First-principles data

LDA run on ZnPt4Fe (P4/mmm, No. 123) finished: E_f = -0.28 eV atom⁻¹
r2SCAN run on ZnCdGeO4 (P2/m, No. 10) finished: cell volume per atom = 10.7 A^3/atom
PET-OMAD-S (machine-learned potential) run on MoZr2Ge2 (P4/mbm, No. 127) (remark: without LO-TO splitting) finished: maximum zone-center phonon frequency (no LO-TO splitting) = 294 cm^-1
PBEsol run on Ag5CuLa4 (Amm2, No. 38) finished: average DOS within approximately ±0.2 eV of the Fermi level = 0.843 states/eV per atom, VRH shear modulus G = 16.69 GPa, Young's modulus E in the Hill approximation = 45.55 GPa, polycrystalline Poisson's ratio ν (Hill average) = 0.365, polycrystalline longitudinal sound velocity = 3.153 km/s, vt (polycrystal) = 1.454 km/s
EAM (force field) run on Pt2MoW (Cmmm, No. 65) (remark: without LO-TO splitting) finished: maximum zone-center phonon frequency (no LO-TO splitting) = 177 cm^-1
LDA run on AlCr3Mn2S8 (R-3m, No. 166) (remark: doubtful: the gap is so narrow that the bands may be crossed or inverted) finished: calculated energy gap = 0.11 eV
r2SCAN run on PtPdGe (P63mc, No. 186), (0001)-plane biaxial strain: -2.4% finished: average DOS within approximately ±0.2 eV of the Fermi level = 0.290 states/eV per atom, ΔE vs. the undeformed cell = 11.54 meV/atom, mean in-plane normal stress in the tension-positive convention = -4.864 GPa
WC run on Lu2Mo2C3 (C2/m), +1.5% biaxial strain in the (001) plane finished: calculated energy gap = 0.00 eV
r2SCAN run on Rh2YP2 (P4/nmm, No. 129), [001] axis strained by +2%, remaining dimensions unchanged (remark: doubtful) finished: ΔE vs. the undeformed cell = 4.934 meV/atom
r2SCAN run on VBiO3 (R3c, No. 161) finished: magnetic moment per atom = 0.40 Bohr magnetons per atom
PBEsol run on MoNbS4, sheet, biaxially strained in plane by +2% finished: average DOS within approximately ±0.2 eV of the Fermi level = 0.481 states/eV per atom, ΔE vs. the undeformed cell = 11.03 meV/atom, average in-plane stress (tensile positive) = 2.941 N/m
r2SCAN run on SnMgNa2S4 (I-42m, No. 121) finished: cell volume per atom = 21.8 A^3/atom
HSE06+D3(BJ) run on C6H14O5 (C2, No. 5), at 6 GPa finished: lowest Γ-point phonon frequency excluding acoustic modes (imaginary reported as negative) = 77.76 cm^-1
PBEsol run on CuGeSiP3 (P1, No. 1), ordering with Cm symmetry, 71% of pairs unlike finished: average DOS within approximately ±0.4 eV of the Fermi level = 0.116 states/eV per atom
HSE06 run on Li2HPS4 (P1, No. 1), [100] axis strained by -3%, remaining dimensions unchanged finished: mean nearest-neighbour (NN) spacing = 1.940 angstrom
HSE06+D3 run on C4H2N4S4 (C2/c, No. 15), at 4.5 GPa finished: maximum first-shell bond length around hydrogen = 1.081 angstrom, ΔV/V0 = -20.08 %
r2SCAN+rVV10 run on HfCa2S2Se2 (I4/mmm, No. 139) finished: calculated minimum vertical band gap = 0.733 eV
PBEsol run on AlCu3Ag4 (I4/mmm, No. 139) finished: average DOS within approximately ±0.2 eV of the Fermi level = 0.296 states/eV per atom
TPSS run on TlNiScF6 (P312) (remark: doubtful: it includes the strain energy of another functional's geometry) finished: E_f = -2.73 eV atom⁻¹
SOGGA run on FeMgCl6 (R-3, No. 148), FM state finished: magnetic moment per atom = 0.25 Bohr magnetons per atom
PBEsol run on CuAgGa2Se4 (C2) finished: cell volume per atom = 22.9 A^3/atom
LDA run on C2H7ClN4O5 (P21/c, No. 14), at 2 GPa finished: calculated minimum vertical band gap = 4.774 eV
WC run on PbSn4 (P-3m1, No. 164) (remark: without LO-TO splitting) finished: maximum zone-center phonon frequency (no LO-TO splitting) = 104 cm^-1
PET-OMAD-S (machine-learned potential) run on Hg3CdBe3S7 (R3m, No. 160) finished: cell volume per atom = 20.0 A^3/atom
OFR2 run on Zn3Rh2Y (P6/mmm, No. 191) finished: calculated energy gap = 0.00 eV
PET-MAD-S 1.6 (machine-learned potential) run on ZnRh3Ca2 (R-3m, No. 166) finished: E_f = -0.53 eV atom⁻¹
HSE06 run on Sn4Co (P4/nbm, No. 125), (001)-plane biaxial strain: +1% finished: calculated energy gap = 0.00 eV
MACE-MPA-0 (machine-learned potential) run on Pb3BaO4 (Cmmm, No. 65) finished: E_f = -1.45 eV atom⁻¹
PET-OMAD-S (machine-learned potential) run on CsAgBr2I (I4/mmm) finished: E_f = -0.97 eV atom⁻¹
EAM (force field) run on NiCo10Fe (Pmm2, No. 25) finished: lowest Γ-point phonon frequency excluding acoustic modes (imaginary reported as negative) = 66.56 cm^-1
vdW-DF run on CuLiSO4 (I-4, No. 82) finished: E_f = -1.30 eV atom⁻¹
PET-OMAD-S+D3(BJ) (machine-learned potential) run on PBr2 (P-1, No. 2) finished: E_f = -0.50 eV atom⁻¹